Calculations on Y₂ZrIr₃ [P4/mmm] ((001) biaxial strain, ε = +1%) with PET-MAD-S 1.6 (machine-learned potential) yield an energy relative to the unstrained cell of 1.703 meV/atom and a mean in-plane stress, positive in tension of 1.352 GPa. Calculations on β-As2Te3 [R-3m] (+2.4% uniaxial strain along [0001]) with rev-vdW-DF2 yield an energy relative to the unstrained cell of 1.402 meV/atom and a uniaxial stress, positive in tension of 0.642 GPa.